{"formula": "EuO4Sc2", "sg": "Pnma", "xc": "PBE+U", "unit-cell edge length a [angstrom]": 9.762, "lattice constant b [angstrom]": 3.213, "lattice constant c [angstrom]": 11.38}
{"formula": "CFe3Zn", "sg": "Pm-3m", "case": "+1.6% biaxial strain in (001), no Poisson relaxation", "xc": "r²SCAN", "net magnetic moment μ [μ_B/atom]": 1.41}
{"formula": "ordered Mg0.25Cd0.75Te", "sg": "Cc", "xc": "HSE", "remark": "doubtful: it includes the strain energy of another functional's geometry", "relative energy vs. Pm ordering [meV/atom]": -0.041}
{"formula": "ordered WGe0.5Si0.5O4", "sg": "Pmmm", "xc": "GGA-PBE", "volume [A^3/atom]": 10.4}
{"formula": "MoNb3Se8", "sg": "Pmm2", "xc": "GGA-PBE", "remark": "doubtful: the k-mesh, or the interpolation on it, may be too coarse", "density of states within about 0.4 eV of the Fermi energy [states/eV per atom]": 0.626}
{"formula": "GeSn2", "sg": "I-4m2", "xc": "r2SCAN+rVV10", "heat of formation [eV per atom]": 0.04}
{"formula": "bismuth telluride", "sg": "R-3m", "case": "+0.8% (0001) biaxial strain", "xc": "r2SCAN+D3(BJ)-ATM+SOC", "energy relative to the unstrained structure [meV/atom]": 0.837, "average of the two in-plane principal stresses (tension taken as positive) [GPa]": 0.476}
{"formula": "lanthanum(III) selenide", "sg": "R-3m", "xc": "r2SCAN+rVV10", "calculated minimum direct energy gap [eV]": 2.527, "measured": "La2Se3 (I-43d): band gap = 2.3 eV"}
{"formula": "ordered Sc0.75Al0.25N", "sg": "Pm-3m", "xc": "GGA-PBEsol", "volume [A^3/atom]": 10.6}
{"formula": "Al2C4Ti3V3", "sg": "P-3m1", "xc": "PET-MAD-S 1.6 (machine-learned potential)", "volume [A^3/atom]": 11.7}
{"formula": "CdF2", "sg": "P6222", "xc": "GGA-PBEsol", "heat of formation [eV per atom]": -1.89, "measured": "CdF2 (Fm-3m): formation enthalpy = -700.4 kJ/mol (298 K, fluorine bomb calorimetry)"}
{"formula": "SrCaCd4Bi4", "sg": "P2/m", "case": "+3% biaxial strain in the (001) plane", "xc": "GGA-PBEsol", "volume [A^3/atom]": 31.8}
{"formula": "HfNbSi", "sg": "Pnma", "xc": "MACE-MPA-0 (machine-learned potential)", "heat of formation [eV per atom]": -0.72}
{"formula": "BrNSn2", "case": "2D form, uniaxial strain of +0.8% in the sheet plane, transverse to the shortest primitive vector", "xc": "GGA-PBE", "in-plane transverse strain [%]": -0.198}
{"formula": "As2B5P2Sb", "sg": "Imm2", "xc": "SevenNet-l3i5+D3(BJ) (machine-learned potential)", "remark": "without LO-TO splitting", "maximum zone-center phonon frequency (no LO-TO splitting) [1/cm]": 715}
{"formula": "Ni3Pd", "sg": "Pmmn", "case": "ISPIN = 1", "xc": "r²SCAN", "remark": "doubtful: it includes the strain energy of another functional's geometry", "energy with respect to the ferromagnetically initialized state [meV per Ni atom]": 142.5}